Calculated properties

1. Cs₃AlO₃ (cesium aluminum oxide) (P2₁/c): r2SCAN mean electron effective mass 0.51 m_e
2. C15 UMn₂: r2SCAN nearest neighbours (Mn–Mn) 2.58 Å, nearest neighbours (U–Mn) 3.03 Å
3. Na2TlGa3I6 (C2/m): r²SCAN+rVV10 nearest neighbours (Ga–I) 3.12 Å, nearest neighbours (Na–I) 3.17 Å, nearest neighbours (Tl–I) 3.39 Å
4. La₂Zn₅Si₃ (lanthanum zinc silicide) (P4mm): r2SCAN elastic constant (C11) 154 GPa, elastic constant (C12) 38.2 GPa, elastic constant (C13) 65.2 GPa, elastic constant (C33) 137 GPa, elastic constant (C44) 67.7 GPa, elastic constant (C66) 54.5 GPa
5. intermetallic Ti₇Sn₄ (R3̄m): r2SCAN nearest neighbours (Ti–Sn) 2.73 Å, nearest neighbours (Ti–Ti) 2.80 Å
6. CaLa₂InN (calcium lanthanum indium nitride) (P4/mmm): r²SCAN+rVV10 mean Bader charge (Ca) 1.32 e, mean Bader charge (La) 1.35 e, mean Bader charge (In) -2.13 e, mean Bader charge (N) -1.89 e
7. CaRhTeO₆ (P3̄1c): HSE06 calculated band gap 1.69 eV
8. intermetallic Ni₂Pt₈Zn (C2/m): r2SCAN electrons per atom (filled shells, Ni 3d) 8.7, band centre from the Fermi level (filled shells, Ni 3d) -2.22 eV, electrons per atom (filled shells, Pt 5d) 9.0, band centre from the Fermi level (filled shells, Pt 5d) -3.49 eV, electrons per atom (filled shells, Zn 3d) 10, band centre from the Fermi level (filled shells, Zn 3d) -7.30 eV
9. intermetallic SrNi₂Ir (R3̄m): r2SCAN electrons per atom (filled shells, Ni 3d) 8.8, band centre from the Fermi level (filled shells, Ni 3d) -2.03 eV, electrons per atom (filled shells, Ir 5d) 8.2, band centre from the Fermi level (filled shells, Ir 5d) -3.03 eV
10. TlNiAtO₆ (P312): r²SCAN+U states at Fermi level with spin-orbit coupling 0.12 per eV per atom
11. Pd₂Si (palladium silicide) (P4/nmm): r2SCAN colour CIELAB (L*) 79, colour CIELAB (a*) 2, colour CIELAB (b*) 9, colour CIELAB (C*) 9
12. Zr₄Ru₇Si₆ (zirconium ruthenium silicide) (Im3̄m), 99Ru Mössbauer parameters: r2SCAN mean isomer shift against Ru metal -0.18 mm/s
13. BaMgO₂ (barium magnesium oxide) (Cmcm): r2SCAN bulk over shear modulus 2.08, longitudinal sound speed 5.50 km/s, transverse sound speed 2.98 km/s, mean sound speed 3.32 km/s, Debye temperature 395 K, minimum lattice thermal conductivity 1.0 W/(m K)
14. Eu(SO₄)Cl (P2₁/c): r2SCAN magnetisation 0.66 T, spin polarisation at Fermi level 99 %
15. HfZr₅N₅ (hafnium zirconium nitride) (C2/m): r2SCAN colour CIELAB (L*) 83, colour CIELAB (a*) 0.00, colour CIELAB (b*) 6, colour CIELAB (C*) 6
16. LiZn₄As₃ (lithium zinc arsenide) (R3̄m): r²SCAN shifted to the HSE06 gap refractive index at long wavelengths 3.53, electronic permittivity 12.5, refractive index at 589 nm 4.52, birefringence at long wavelengths 0.087, birefringence at 589 nm 0.224, onset of direct absorption at 1 per μm 1.75 eV